Crystal, Space group, System, Method, Remark, Result
(110)-oriented MgGaVO4 surface, #74, "half a plane of Ga termination above MgVO4, from the bulk band edges", r2SCAN+U, -, electron affinity 3.7 eV
(110)-oriented Sr3MoN4 surface, #15, half a plane of N termination above N, r²SCAN, -, "N surface-atom displacement along the outward normal, referenced to the slab center -0.59 angstrom"
BaScP, #129, -, r2SCAN+rVV10, -, exfoliation energy normalised by in-plane area 43.6 meV/Å²; E_exf 132 meV atom⁻¹; single-layer electronic density of states at the Fermi energy 0.51 per eV per atom; single-layer work function Φ 2.84 eV; net moment μ_net of the free-standing layer 0.15 μB per formula unit
MgMo2O7, P21/c, "(001) surface, ending in O over half a plane of O and Mo", r²SCAN, -, "O surface-atom displacement along the outward normal, referenced to the slab center 0.04 angstrom"
MnH2CPO6, #12, "neutral H-site vacancy, H-rich growth conditions", r2SCAN+U, -, change in total magnetic moment 1 Bohr magnetons
ZnInGaO4, #160, Zr-for-Ga substitution, DD-RSH-CAM, further charges may be stable, (+/0) thermodynamic transition level above the valence band edge 4.44 eV; (+/0) thermodynamic transition level below the conduction band edge 0.03 eV
NiPt3, P63/mmc, "(10-10) surface, ending in 2 Pt over NiPt", r²SCAN, -, E_surf 1.6 J m⁻²
V0.375Cd0.625S, #186, statistically disordered mixed crystal, r2SCAN+rVV10, -, mixing enthalpy ΔH_mix 44.5 meV atom⁻¹; solid-solution interaction parameter W 0.379 eV per shared site; net spin magnetic moment per atom 0.56 μB per atom; density 4.34 g cm⁻³; relative volume of mixing ΔV_mix/V_Vegard 0.2 %